Computed values

According to r2SCAN meta-GGA, V on Nb's site in Nb4N3 (space group I4/mmm) (the lowest of the inequivalent sites) has a Bader charge of V of 1.34 e, a magnetic moment of V of 1.57 μB, a relaxation volume of -2.7 Å³ and a shortest V-N distance of 2.14 Å.

According to r2SCAN+rVV10, V single atom on defective free-standing 1H-MoSe₂ monolayer with a four-atom vacancy (1 Mo + 3 neighbouring Se) cut from the upper side (binding site reached from above the sheet) has a Bader charge of V of 1.09 e, a Hirshfeld moment of V of 1.02 μB, a net spin moment of 1 μB, a shortest V-Se distance of 2.43 Å and a shortest V-Mo distance of 2.65 Å.

According to r2SCAN meta-GGA, vanadium diffusing by the vacancy mechanism in Os (space group P6₃/mmc) (substituting for Os, as a complex with a vacant Os site) has a Bader charge of V (at the transition state) of 1.23 e, a magnetic moment of V (at the transition state) of 0 μB, a relaxation volume (at the transition state) of -2.1 Å³ and a shortest V-Os distance (at the transition state) of 2.40 Å.

At the r2SCAN on r2SCAN+rVV10 geometries level, a V atom (in Cl2H2O2V; bonded to 2 O and 2 Cl, and to O of the surface) of the adsorbed product of the step O-VOCl2* + H2O → O-VCl2(OH)2* (earlier: VOCl3 binds at O-H and loses Cl as HCl) on α-cristobalite SiO2(101) with 4.9 single silanols per nm² (coverage 0.61 per nm²) (remark: the product may have lower forms) shows a Bader charge of V (ground state) of 2.20 e.

According to r2SCAN meta-GGA, an V atom inserted into amorphous Mo₂C (starting positions at the largest voids, after relaxation, mean over sites) (remark: a learned potential made the glass) has a Bader charge of V (at rest) of 0.96 e, a Bader volume of V (at rest) of 9.3 Å³, a magnetic moment of V (at rest) of 0 μB and a distance from V to its nearest atom (at rest) of 2.02 Å.

According to r2SCAN meta-GGA, interstitial vanadium in NbC (space group Fm3̄m) has a Bader charge of V of 1.10 e, a magnetic moment of V of 0 μB, a relaxation volume of 19.8 Å³, a shortest V-C distance of 1.93 Å and a shortest V-Nb distance of 2.36 Å.